First-principles data

Crystal	Method	Remark	Result
Lu3Si5 on 6H-SiC(0001)	r2SCAN with HSE06 band edges	this method failed its lab check	Schottky barrier Φn 0.84 eV; Schottky barrier Φp 2.07 eV
ErSi/Cd2SeTe(001) interface	r2SCAN meta-GGA	-	areal energy density of the interface -1.16 J m⁻²
NbN(10-10) [P-6m2]/WTe2(001) [Pmn21] interface	r2SCAN+rVV10	-	work of separation 0.40 J m⁻²; closest atomic contact across the interface 3.27 Å; contact potential 0.80 eV
YOF(0001) (rhombohedral oxyfluoride structure) covered by Ir(001)	r2SCAN+rVV10	-	film–substrate separation 2.41 Å
GeI2 on GaS	r2SCAN+rVV10	-	interlayer adhesion energy 11.22 meV/Å²; interfacial distance 3.605 Å; interfacial dipole -0.024 eV
Ga0.9Sc0.1O1.5/4H-SiC heterojunction	dielectric-dependent PBE0	a learned potential made the glass	calculated insulator band gap 4.867 eV
Nb3Pt(110) [Pm-3n] deposited on CdSe(110) [F-43m]	r2SCAN+rVV10 with HSE06 band edges	this method failed a lab check: a barrier's change between two metals on one substrate	Schottky barrier Φn -0.09 eV; Schottky barrier Φp 1.48 eV
Ti5Sn3/BeTe(001) interface	r2SCAN with HSE06 band edges	this method failed its lab check	Schottky barrier Φn 1.22 eV; Schottky barrier Φp 1.19 eV